1. tetragonal (P42/nmc) ZrO2, clamped to the polar phase's (001) plane at -1% biaxial strain, in its own lowest orientation: r2SCAN (remark: the same calculation in r2SCAN+rVV10 missed its lab check) energy relative to the polar Pca21 film 29.8 meV per formula unit
2. antipolar Pbca phase of HfO2 with 6.25% Si substitution on the cation sublattice, clamped to the polar phase's (001) plane at -3% biaxial strain, in its own lowest orientation, one quasi-random Hf30Si2O64 cell: HSE06 on r2SCAN+rVV10 geometries (remark: not checked against measurements) energy relative to the polar Pca21 film -32.3 meV per formula unit
3. Gd-doped antipolar orthorhombic Pbca ZrO2 with 6.25% Gd on the cation sites and 1.56% charge-compensating O vacancies on the O sites, clamped to the polar phase's (111) plane at +1% biaxial strain, in its own lowest orientation, one quasi-random Zr30Gd2O63 cell: LDA (remark: not checked against measurements) energy relative to the polar Pca21 film -7.6 meV per formula unit
4. antipolar Pbca phase of HfO2 with 6.25% Ce substitution on the cation sublattice, clamped to the polar phase's (001) plane at -1% biaxial strain, in its own lowest orientation, one quasi-random Hf30Ce2O64 cell: PBEsol (remark: not checked against measurements) energy relative to the polar Pca21 film -17.1 meV per formula unit
5. Mg-doped m-HfO2 (P21/c), 3.12 cat% Mg, with 1.56% compensating O vacancies, clamped to the polar phase's (001) plane at -3% biaxial strain, in its own lowest orientation, one quasi-random Hf31MgO63 cell: r2SCAN+rVV10 (remark: not checked against measurements) energy relative to the polar Pca21 film -34.7 meV per formula unit
6. Ba-doped m-ZrO2 (P21/c), 3.12 cat% Ba, with 1.56% compensating O vacancies, clamped to the polar phase's (001) plane at +1% biaxial strain, in its own lowest orientation, one quasi-random Zr31BaO63 cell: HSE06 on r2SCAN+rVV10 geometries (remark: not checked against measurements) energy relative to the polar Pca21 film -41.4 meV per formula unit
7. ZrO2:Ce (6.25 cat%) in the monoclinic P21/c phase, clamped to the polar phase's (001) plane at -2% biaxial strain, in its own lowest orientation, one quasi-random Zr30Ce2O64 cell: PBEsol (remark: not checked against measurements) energy relative to the polar Pca21 film -27.0 meV per formula unit
8. Ca-doped m-Hf0.5Zr0.5O2 (P21/c), 3.12 cat% Ca, with 1.56% compensating O vacancies, clamped to the polar phase's (001) plane at -2% biaxial strain, in its own lowest orientation, one quasi-random Zr16Hf15CaO63 cell: r2SCAN (remark: not checked against measurements) energy relative to the polar Pca21 film -35.9 meV per formula unit
9. ZrO2:Ca (Pca2₁, 3.12% cation-site substitution, 1.56% of O sites vacant for charge balance), clamped to the polar phase's (111) plane at +2% biaxial strain, in its own lowest orientation, one quasi-random Zr31CaO63 cell: HSE06 on r2SCAN+rVV10 geometries (remark: not checked against measurements) energy relative to the polar Pca21 film 0.0 meV per formula unit
10. Ca-doped antipolar orthorhombic Pbca HfO2 with 3.12% Ca on the cation sites and 1.56% charge-compensating O vacancies on the O sites, clamped to the polar phase's (001) plane at +1% biaxial strain, in its own lowest orientation, one quasi-random Hf31CaO63 cell: HSE06 on r2SCAN+rVV10 geometries (remark: not checked against measurements) energy relative to the polar Pca21 film -12.6 meV per formula unit
11. P42/nmc tetragonal Hf0.5Zr0.5O2 containing 6.25% cerium on the metal sites, clamped to the polar phase's (001) plane at -2% biaxial strain, in its own lowest orientation, one quasi-random Hf15Zr15Ce2O64 cell: HSE06 on r2SCAN+rVV10 geometries (remark: the same calculation in r2SCAN+rVV10 missed its lab check) energy relative to the polar Pca21 film 32.5 meV per formula unit
12. monoclinic (P21/c) HfO2, clamped to the polar phase's (111) plane at 0% biaxial strain, in its own lowest orientation: PBEsol (remark: not checked against measurements; the monoclinic phase is strongly distorted) energy relative to the polar Pca21 film 35.7 meV per formula unit
13. non-polar orthorhombic (Pbcn) HfO2 with Sr on 3.12% of the cation sites and compensating vacancies on 1.56% of the O sites, clamped to the polar phase's (001) plane at -3% biaxial strain, in its own lowest orientation, one quasi-random Hf31SrO63 cell: PBEsol (remark: not checked against measurements) energy relative to the polar Pca21 film 15.3 meV per formula unit
14. non-polar orthorhombic (Pbcn) Hf0.5Zr0.5O2, clamped to the polar phase's (001) plane at -2% biaxial strain, in its own lowest orientation, one quasi-random Hf16Zr16O64 cell: r2SCAN (remark: not checked against measurements) energy relative to the polar Pca21 film 10.7 meV per formula unit
15. polar orthorhombic (Pca21) Hf0.5Zr0.5O2 with Y on 6.25% of the cation sites and compensating vacancies on 1.56% of the O sites, clamped to the polar phase's (001) plane at -2% biaxial strain, in its own lowest orientation, one quasi-random Hf15Zr15Y2O63 cell: r2SCAN+rVV10 (remark: not checked against measurements) energy relative to the polar Pca21 film -24.6 meV per formula unit
16. tetragonal (P42/nmc) phase of ZrO2 doped with Sr on 3.12% of cation sites, with 1.56% of the O sites vacant for charge compensation, clamped to the polar phase's (111) plane at +1% biaxial strain, in its own lowest orientation, one quasi-random Zr31SrO63 cell: LDA (remark: the same calculation in r2SCAN+rVV10 missed its lab check) energy relative to the polar Pca21 film 6.1 meV per formula unit
17. Gd-doped antipolar orthorhombic Pbca Hf0.5Zr0.5O2 with 6.25% Gd on the cation sites and 1.56% charge-compensating O vacancies on the O sites, clamped to the polar phase's (001) plane at +3% biaxial strain, in its own lowest orientation, one quasi-random Hf15Zr15Gd2O63 cell: LDA (remark: not checked against measurements) energy relative to the polar Pca21 film -30.5 meV per formula unit
18. monoclinic (P21/c) ZrO2 with Y on 6.25% of the cation sites and compensating vacancies on 1.56% of the O sites, clamped to the polar phase's (001) plane at -2% biaxial strain, in its own lowest orientation, one quasi-random Zr30Y2O63 cell: PBEsol (remark: not checked against measurements) energy relative to the polar Pca21 film -26.4 meV per formula unit
19. tetragonal (P42/nmc) phase of Hf0.5Zr0.5O2 doped with Ga on 6.25% of cation sites, with 1.56% of the O sites vacant for charge compensation, clamped to the polar phase's (111) plane at +2% biaxial strain, in its own lowest orientation, one quasi-random Hf15Zr15Ga2O63 cell: LDA (remark: the same calculation in r2SCAN+rVV10 missed its lab check; the tetragonal cell is distorted, and is tetragonal only on average) energy relative to the polar Pca21 film -0.3 meV per formula unit
20. P42/nmc tetragonal ZrO2 containing 6.25% germanium on the metal sites, clamped to the polar phase's (001) plane at -3% biaxial strain, in its own lowest orientation, one quasi-random Zr30Ge2O64 cell: HSE06 on r2SCAN+rVV10 geometries (remark: the same calculation in r2SCAN+rVV10 missed its lab check) energy relative to the polar Pca21 film -47.1 meV per formula unit
21. tetragonal (P42/nmc) ZrO2 with Ti on 6.25% of the cation sites, clamped to the polar phase's (001) plane at -2% biaxial strain, in its own lowest orientation, one quasi-random Zr30Ti2O64 cell: r2SCAN (remark: the same calculation in r2SCAN+rVV10 missed its lab check) energy relative to the polar Pca21 film 14.8 meV per formula unit
22. Sc-doped m-Hf0.5Zr0.5O2 (P21/c), 6.25 cat% Sc, with 1.56% compensating O vacancies, clamped to the polar phase's (111) plane at -2% biaxial strain, in its own lowest orientation, one quasi-random Hf15Zr15Sc2O63 cell: r2SCAN (remark: not checked against measurements; the monoclinic phase is strongly distorted) energy relative to the polar Pca21 film -8.8 meV per formula unit
23. tetragonal (P42/nmc) Hf0.5Zr0.5O2 with La on 6.25% of the cation sites and compensating vacancies on 1.56% of the O sites, clamped to the polar phase's (111) plane at +1% biaxial strain, in its own lowest orientation, one quasi-random Hf15Zr15La2O63 cell: r2SCAN (remark: the same calculation in r2SCAN+rVV10 missed its lab check; the tetragonal cell is distorted, and is tetragonal only on average) energy relative to the polar Pca21 film 12.9 meV per formula unit
24. monoclinic (P21/c) HfO2 with Ba on 3.12% of the cation sites and compensating vacancies on 1.56% of the O sites, clamped to the polar phase's (001) plane at +2% biaxial strain, in its own lowest orientation, one quasi-random Hf31BaO63 cell: r2SCAN+rVV10 (remark: not checked against measurements) energy relative to the polar Pca21 film -53.7 meV per formula unit